Simulation summary

According to r²SCAN+SOC, the point defect Hf$_{\mathrm{Zr}}$ (13-fold site) in In3 Mo1 Zr4 in No. 123 (sublattice concentration 1/16) has a substitutional energy of 0.0 eV.
At the OFR2 level, the point defect Cd$_{\mathrm{Ir}}$ in pyrite-type IrO$_{2}$ (with 6.25% cadmium) shows an electronic density of states near the Fermi level (within about 0.4 eV) of 0.611 states/eV per atom.
At the PET-OMat-S (machine-learned potential) level, Bi1 H1 Sr1 Zn1 in No. 156 shows a volume of 23 Å³ per atom.
According to MACE-MPA-0 (machine-learned potential), Al substituting for Mg in BaMgSiS4 in P21/m (1 in 4) has a substitutional energy of 1.4 eV.